Calculated properties

CsTaB2O6 in Amm2, no. 38, gap: HSE06, wavelength: 589, thickness: 500 by r2SCAN meta-GGA → calculated Kane energy at the minimum direct band gap 0.61 eV